Relaxed structures from a DFT study of Cl substituting for Cu at the coincidence interface of Al-terminated θ-CuAl2(001) with Ti(0001)

They can include metastable forms and reference structures, such as a clean host or a free molecule. Learned potentials proposed many of the starting structures, and made any amorphous part.

A slab (Al60ClCu29Ti60, net moment 9.3 μB), relaxed in r2SCAN with the first 33 atoms held:
150
Lattice="6.0007 6.0007 0 -12.0015 6.0007 0 0 0 32.61" pbc="T T F"
Ti -7.492 8.605 13.248
Ti 0.922 6.165 13.272
Ti -0.301 1.353 13.446
Ti -3.84 4.972 13.382
Ti 3.599 5.186 13.503
Ti -0.138 8.637 13.491
Ti -2.746 9.723 13.536
Ti -0.957 4.064 13.693
Ti -9.323 6.45 13.74
Ti -4.796 7.582 13.754
Ti 1.766 3.114 14.02
Ti -6.548 5.341 14.112
Ti -2.065 6.854 14.126
Ti -3.009 1.9 14.181
Ti -5.499 10.45 14.173
Cu -2.578 4.207 15.581
Cu 0.561 7.338 15.555
Cu -8.02 9.751 15.587
Al -4.906 3.702 15.719
Cu -11.01 6.674 15.705
Al -6.831 7.6 15.739
Al 1.985 5.353 15.826
Al -0.518 2.738 15.978
Al -9.131 5.097 15.972
Al 4.624 6.164 15.962
Al -4.099 6.186 16.127
Cu -3.94 8.69 16.074
Al -1.425 8.85 16.081
Al -0.828 5.589 16.41
Cu -6.556 5.29 16.787
Al -9.556 8.259 16.788
Al -5.887 10.033 16.922
Al -3.26 1.994 16.977
Cl 2.888 5.055 5.046
Ti -2.069 5.541 6.505
Ti 5.182 5.74 6.469
Ti -7.013 4.27 6.617
Ti 0.647 4.651 6.612
Ti 2.483 6.861 6.654
Ti -7.917 7.084 6.746
Ti -2.973 8.317 6.738
Ti -5.927 8.902 6.741
Ti 1.206 1.556 6.786
Ti -3.983 3.659 6.808
Ti -9.72 4.912 7.039
Ti -1.334 2.498 7.078
Ti 3.501 3.694 7.067
Ti -0.145 7.362 7.137
Ti -4.858 6.207 7.181
Ti -5.76 3.33 8.905
Ti 1.501 3.314 8.872
Ti -1.033 4.464 8.877
Ti 3.78 5.696 8.872
Ti -6.828 5.817 8.949
Ti -5.706 10.646 8.866
Ti -3.277 2.21 9.035
Ti -9.395 6.827 9.013
Ti -2.101 6.993 8.973
Ti -4.562 8.131 9.011
Ti 1.144 5.989 9.157
Ti -2.432 9.689 9.203
Ti -0.092 1.247 9.308
Ti -7.232 8.445 9.283
Ti -3.648 4.87 9.383
Ti 3.272 3.901 11.02
Ti -0.261 7.499 10.957
Ti -1.51 2.712 11.23
Ti -9.903 5.055 11.218
Ti -5.086 6.344 11.212
Ti -6.704 4.172 11.446
Ti 2.914 6.587 11.389
Ti 0.677 4.211 11.451
Ti -1.803 5.385 11.472
Ti -7.735 6.628 11.481
Ti -10.257 7.718 11.51
Ti -5.45 8.996 11.5
Ti -6.564 11.435 11.486
Ti -4.181 3.035 11.568
Ti -2.918 7.886 11.591
Cu 3.392 4.49 17.818
Cu -5.549 7.425 17.831
Cu 0.262 1.409 17.881
Cu -2.74 4.47 17.903
Cu 0.333 7.376 17.91
Cu -2.445 10.136 17.985
Al -9.615 6.306 18.854
Al -7.695 8.319 18.95
Al -1.654 2.427 19.124
Al -4.71 3.421 19.116
Al 1.284 3.482 19.051
Al -3.671 6.427 19.12
Al -4.554 9.358 19.111
Al -6.601 5.398 19.235
Al -0.659 5.382 19.166
Al 2.397 6.417 19.153
Al -1.68 8.235 19.239
Al -6.552 11.343 19.156
Cu 0.383 1.394 20.242
Cu 3.375 4.377 20.228
Cu -8.648 4.41 20.326
Cu -2.681 4.405 20.296
Cu -5.675 7.447 20.3
Cu 0.378 7.393 20.332
Al -9.617 8.37 21.434
Al -3.601 2.361 21.51
Al -6.597 3.446 21.538
Al -0.607 3.46 21.472
Al 1.3 5.345 21.501
Al -10.68 5.378 21.458
Al -4.724 5.381 21.508
Al -7.711 6.474 21.522
Al -1.695 6.456 21.522
Al 4.311 6.456 21.455
Al -3.606 8.349 21.539
Al -6.61 9.458 21.476
Cu 0.344 1.41 22.675
Cu -8.646 4.404 22.706
Cu -2.674 4.427 22.683
Cu 3.351 4.416 22.654
Cu -5.664 7.431 22.729
Cu 0.359 7.397 22.745
Al -1.72 2.327 23.741
Al 1.296 3.436 23.758
Al -9.602 6.507 23.759
Al -6.584 11.372 23.752
Al -4.704 3.457 23.894
Al -0.614 5.333 23.863
Al -6.615 5.386 23.897
Al 2.4 6.41 23.887
Al -3.608 6.478 23.869
Al -7.707 8.417 23.884
Al -1.688 8.363 23.898
Al -4.691 9.491 23.872
Cu -2.636 4.391 25.14
Cu -8.684 4.438 25.171
Cu 3.349 4.416 25.154
Cu 0.389 7.373 25.226
Cu -5.697 7.466 25.214
Al -0.599 3.172 26.04
Al -3.416 2.243 26.054
Al 2.172 2.374 26.082
Al -6.565 3.52 26.127
Al 1.168 5.129 26.052
Al -4.714 5.359 26.125
Al -10.719 5.67 26.061
Al -1.738 6.47 26.116
Al 4.527 6.465 26.054
Al -7.885 6.588 26.066
Al -3.559 8.323 26.11
Al -6.475 9.703 26.058

A slab (Al60Cu30Ti60, net moment 4.8 μB), relaxed in r2SCAN with the first 33 atoms held:
150
Lattice="6.0007 6.0007 0 -12.0015 6.0007 0 0 0 32.61" pbc="T T F"
Ti -7.492 8.605 13.248
Ti 0.922 6.165 13.272
Ti -0.301 1.353 13.446
Ti -3.84 4.972 13.382
Ti 3.599 5.186 13.503
Ti -0.138 8.637 13.491
Ti -2.746 9.723 13.536
Ti -0.957 4.064 13.693
Ti -9.323 6.45 13.74
Ti -4.796 7.582 13.754
Ti 1.766 3.114 14.02
Ti -6.548 5.341 14.112
Ti -2.065 6.854 14.126
Ti -3.009 1.9 14.181
Ti -5.499 10.45 14.173
Cu -2.578 4.207 15.581
Cu 0.561 7.338 15.555
Cu -8.02 9.751 15.587
Al -4.906 3.702 15.719
Cu -11.01 6.674 15.705
Al -6.831 7.6 15.739
Al 1.985 5.353 15.826
Al -0.518 2.738 15.978
Al -9.131 5.097 15.972
Al 4.624 6.164 15.962
Al -4.099 6.186 16.127
Cu -3.94 8.69 16.074
Al -1.425 8.85 16.081
Al -0.828 5.589 16.41
Cu -6.556 5.29 16.787
Al -9.556 8.259 16.788
Al -5.887 10.033 16.922
Al -3.26 1.994 16.977
Ti -7.077 4.191 6.64
Ti -2.224 5.475 6.584
Ti 1.304 1.832 6.684
Ti 0.692 4.706 6.694
Ti 5.442 5.885 6.698
Ti 2.483 6.768 6.657
Ti -7.881 7.087 6.7
Ti -3.028 8.278 6.707
Ti -5.916 8.993 6.737
Ti -4.07 3.565 6.754
Ti -1.34 2.509 7.014
Ti -9.745 4.916 7.023
Ti 3.456 3.724 7.096
Ti -4.941 6.159 7.147
Ti -0.176 7.314 7.102
Ti -5.779 3.292 8.902
Ti -1.026 4.454 8.882
Ti 3.784 5.668 8.855
Ti -6.876 5.782 8.944
Ti -9.447 6.824 8.939
Ti -3.248 2.209 9.001
Ti 1.518 3.348 8.952
Ti -2.106 6.981 8.968
Ti -4.603 8.075 8.989
Ti -5.671 10.598 8.964
Ti 1.139 6.03 9.178
Ti -2.476 9.664 9.191
Ti -0.119 1.269 9.252
Ti -3.671 4.863 9.326
Ti -7.267 8.427 9.251
Ti 3.294 3.902 11.045
Ti -0.289 7.49 10.985
Ti -1.506 2.708 11.245
Ti -9.89 5.05 11.237
Ti -5.105 6.315 11.209
Ti -6.728 4.161 11.438
Ti 2.915 6.59 11.375
Ti -4.189 3.038 11.537
Ti 0.677 4.225 11.465
Ti -1.828 5.374 11.461
Ti -7.746 6.629 11.47
Ti -10.274 7.715 11.48
Ti -5.468 8.982 11.482
Ti -6.55 11.449 11.509
Ti -2.942 7.872 11.584
Cu 3.4 4.487 17.822
Cu -5.542 7.424 17.824
Cu 0.267 1.407 17.891
Cu -2.712 4.454 17.905
Cu 0.336 7.372 17.902
Cu -2.447 10.141 17.983
Al -9.603 6.311 18.861
Al -7.69 8.317 18.95
Al -1.658 2.409 19.135
Al -4.704 3.421 19.104
Al 1.294 3.474 19.064
Al -3.659 6.418 19.105
Al 2.395 6.408 19.148
Al -4.55 9.358 19.104
Al -6.595 5.388 19.228
Al -0.643 5.371 19.164
Al -1.682 8.231 19.219
Al -6.545 11.335 19.165
Cu 3.38 4.374 20.235
Cu 0.386 1.387 20.257
Cu -8.646 4.408 20.324
Cu -2.672 4.398 20.297
Cu -5.667 7.441 20.277
Cu 0.378 7.392 20.309
Al -9.615 8.374 21.446
Al -3.597 2.356 21.491
Al -6.599 3.444 21.512
Al -0.605 3.457 21.481
Al 1.304 5.343 21.486
Al -10.673 5.369 21.468
Al -4.712 5.374 21.482
Al -1.691 6.446 21.504
Al 4.314 6.443 21.465
Al -7.713 6.471 21.501
Al -3.603 8.346 21.522
Al -6.61 9.446 21.462
Cu 0.349 1.402 22.66
Cu -8.651 4.404 22.708
Cu -2.661 4.413 22.688
Cu 3.353 4.411 22.66
Cu -5.657 7.414 22.693
Cu 0.356 7.402 22.711
Al -1.708 2.349 23.835
Al 1.307 3.449 23.834
Al -7.711 8.366 23.848
Al -6.599 11.351 23.834
Al -4.71 3.464 23.863
Al -0.595 5.349 23.86
Al -6.602 5.368 23.867
Al -9.602 6.464 23.854
Al -3.598 6.472 23.856
Al 2.405 6.451 23.854
Al -1.696 8.358 23.883
Al -4.708 9.464 23.867
Cu 0.35 1.403 25.118
Cu -2.654 4.408 25.134
Cu 3.346 4.408 25.132
Cu -8.656 4.409 25.166
Cu -5.659 7.421 25.153
Cu 0.355 7.405 25.168
Al -3.546 2.315 26.079
Al -6.551 3.513 26.1
Al -0.581 3.47 26.079
Al 1.258 5.298 26.082
Al -4.721 5.351 26.099
Al -7.748 6.508 26.093
Al -1.731 6.475 26.105
Al 4.284 6.478 26.081
Al -9.591 8.342 26.1
Al -3.567 8.313 26.1
Al -6.585 9.503 26.095
Al -4.744 11.33 26.09
